Q: What does r²SCAN+rVV10 give for the reaction Al* + 3 F* → Al vacancy + AlF3(g) at a top Al atom (originally bonded to 5 F) on amorphous AlF3 (1.39 nm² cell) (remark: not checked against measurements; one site of one small amorphous model)?
A: The E_des of the etch product is 4.39 eV.

Task: estimate the rev-vdW-DF2//r²SCAN+rVV10 result for the reaction Ga(SCH3)* + 2 F* → Ga vacancy + GaF2(SCH3)(g) at a top Ga atom (originally bonded to 3 F and 2 O) on fluorinated β-Ga2O3(010), with 11.6 F per nm² (1.37 nm² cell) (remark: not checked against measurements; the surface is metastable, as it has a lower form).
Answer: E_des of the etch product 4.60 eV

Q: What does ωB97M-V//r²SCAN+rVV10 give for the reaction Hf(SCH3)* + 3 Cl* → Hf vacancy + HfCl3(SCH3)(g) at a top Hf atom (originally bonded to 4 O and 3 Cl) on chlorinated monoclinic HfO2(-111) surface at a Cl coverage of 9.2 nm⁻² (1.31 nm² surface cell) (remark: not checked against measurements; includes the strain of a crowded layer; may include a rearrangement of the surface)?
A: The E_des of the etch product is 2.25 eV.

Q: What does RPBE//r²SCAN+rVV10 give for the reaction AlCl3* → Al vacancy + AlCl3(g) at a top Al atom (originally bonded to 3 F and 3 O) on fluorinated α-Al2O3(0001) with 10.2×10¹⁴ F/cm² (on a reconstructed surface, cell area 1.37 nm²) (remark: not checked against measurements; a state may be metastable; the starting site has a lower form; the surface has many rebuilt forms, and lower ones may exist)?
A: The E_des of the etch product is 2.26 eV.

Task: estimate the RPBE//r²SCAN+rVV10 result for the reaction Zr(acac)3* + F* → Zr vacancy + ZrF(acac)3(g) at a top Zr atom (originally bonded to 6 F) on (-111)-oriented β-ZrF4 surface (1.80 nm² surface cell) (remark: not checked against measurements).
Answer: E_des of the etch product -0.52 eV

Q: What does ωB97M-V//r²SCAN+rVV10 give for the reaction HfCl* + 3 F* → Hf vacancy + HfF3Cl(g) at a top Hf atom (originally bonded to 6 F) on HfF4 (100) (1.52 nm² surface cell) (remark: not checked against measurements)?
A: The E_des of the etch product is 3.64 eV.

Q: What does rev-vdW-DF2//r²SCAN+rVV10 give for the reaction Zn* + 2 F* → Zn vacancy + ZnF2(g) at a top Zn atom (originally bonded to 4 F and 1 O) on fluorinated wurtzite ZnO(10-10), with 11.9 F per nm² (1.34 nm² cell) (remark: not checked against measurements; the surface is metastable, as it has a lower form)?
A: The E_des of the etch product is 2.21 eV.

Q: What does RPBE//r²SCAN+rVV10 give for the reaction Hf(hfac)2* + 2 F* → Hf vacancy + HfF2(hfac)2(g) at a top Hf atom (originally bonded to 6 F) on HfF4 (100) (1.52 nm² surface cell) (remark: not checked against measurements; a state may be metastable; crowded by its periodic images)?
A: The E_des of the etch product is -0.87 eV.

Q: What does RPBE//r²SCAN+rVV10 give for the reaction InCl* + 2 F* → In vacancy + InF2Cl(g) at a top In atom (originally bonded to 3 O and 3 F) on fluorinated bixbyite In2O3(111), with 3.4 F per nm² (1.78 nm² cell) (remark: not checked against measurements)?
A: The E_des of the etch product is 3.46 eV.

Task: estimate the RPBE//r²SCAN+rVV10 result for the reaction CuH2* → Cu vacancy + CuH2(g) at a top Cu atom (originally bonded to 4 Cl) on CuCl2 (001) (1.67 nm² surface cell) (remark: not checked against measurements; a lower magnetic state may exist; a state may be metastable; an electron also moves, which the equation doesn't show; electrons also move or pair; includes a rearrangement of the surface; its electronic state is in doubt).
Answer: E_des of the etch product 3.71 eV

Q: What does rev-vdW-DF2//r²SCAN+rVV10 give for the reaction Al(acac)2* + F* → Al vacancy + AlF(acac)2(g) at a top Al atom (originally bonded to 4 F and 2 O) on amorphous AlOF (in a rebuilt form of the surface, 1.39 nm² cell) (remark: not checked against measurements; a state may be metastable; one site of one small amorphous model)?
A: The E_des of the etch product is 4.13 eV.

Q: What does ωB97M-V//r²SCAN+rVV10 give for the reaction Y(NH3)2* + 3 F* → Y vacancy + YF3(NH3)2(g) at a top Y atom (originally bonded to 8 F) on YF3(010) (1.66 nm² cell) (remark: not checked against measurements; a state may be metastable)?
A: The E_des of the etch product is 4.70 eV.

Q: What does r²SCAN+rVV10 give for the reaction Ni(acac)2* → Ni vacancy + Ni(acac)2(g) at a top Ni atom (originally bonded to 5 F) on NiF2 (110) (1.20 nm² surface cell) (remark: not checked against measurements; another spin state is close in energy; crowded by its periodic images)?
A: The E_des of the etch product is 4.18 eV.

Task: estimate the r²SCAN+rVV10 result for the reaction Co(CO)2* + 2 Cl* → Co vacancy + CoCl2(CO)2(g) at a top Co atom (originally bonded to 5 Cl) on CoCl2 (10-14) (1.49 nm² surface cell) (remark: not checked against measurements; another spin state is close in energy).
Answer: E_des of the etch product 1.66 eV

Task: estimate the rev-vdW-DF2//r²SCAN+rVV10 result for the reaction La(NH3)* + 3 F* → La vacancy + LaF3(NH3)(g) at a top La atom (originally bonded to 9 F) on LaF3 (0001) (1.33 nm² surface cell) (remark: not checked against measurements).
Answer: E_des of the etch product 5.26 eV

Q: What does ωB97M-V//r²SCAN+rVV10 give for the reaction Ga(CH3)2* + F* → Ga vacancy + GaF(CH3)2(g) at a top Ga atom (originally bonded to 6 F) on GaF3(01-12) at its sixfold site (2.01 nm² cell) (remark: not checked against measurements; a state may be metastable)?
A: The E_des of the etch product is 3.27 eV.